First-principles data

At the DFT-HSE06 level, a sheet of ordered Sn0.5Ge0.5Bi2Te4 (-1% uniaxial strain along a shortest lattice vector) shows a calculated direct band gap of 1.238 eV.

According to RPBE, rock-salt TlCl (Fm-3m) has a calculated direct band gap of 2.411 eV. In the lab, TlCl (Pm-3m) shows a smallest direct gap of 3.42 eV.

At the HSE06@PBE level, cubic InAgCs2Cl6 (+2% uniaxial strain along [111], other dimensions held) shows a calculated direct band gap of 2.284 eV.

At the PBE+D3 level, monoclinic indium gallium aluminum nitride In2GaAl3N6 (Cm) (-0.75% biaxial strain in the (001) plane) shows a calculated direct band gap of 1.556 eV.